First-principles data

| Compound | Space group | Functional | Remark | Formation enthalpy [eV per atom] |
|---|---|---|---|---|
| Ag2NaRbTe2 | P-3m1 | r2SCAN+rVV10 | doubtful: it includes the strain energy of another functional's geometry | -0.7 |
| S7TaTeW3 | P3m1 | TM | doubtful: it includes the strain energy of another functional's geometry | -0.9 |